Computed values

According to r2SCAN meta-GGA, tetragonal TbNiB4 (space group I4/mmm) has a mean atoms-in-molecules (AIM) charge on Tb of 1.77 e, a mean atoms-in-molecules (AIM) charge on Ni of -0.10 e and a mean atoms-in-molecules (AIM) charge on B of -0.42 e.